[LDA] ordered NbAs0.5P0.5 (Imm2), (010) surface, 6.9 Å film: WF = 4.9 eV
[WC] K, (110) film, about 11 Å thick, with Pb for the outermost K: WF = 4.4 eV
[PBEsol] CO2Ti2 (I-4m2), (100) surface, 6.5 Å film: WF = 3.7 eV
[RPBE] ZrP2 (Pnma), (010) surface, 7.0 Å film: WF = 4.2 eV